DFT results

PBEsol+U predicts that AlIn2VO6 (space group No. 146) has a largest spin moment on one atom of 1.879 μB.

PBEsol+SOC predicts that the neutral I_i defect in Ra2AsI (space group No. 166) (28-atom host supercell) (remark: doubtful: differences from other cells or methods may come from unequal k-meshes, smearings or other settings) has a largest spin moment on one atom of 0.257 μB.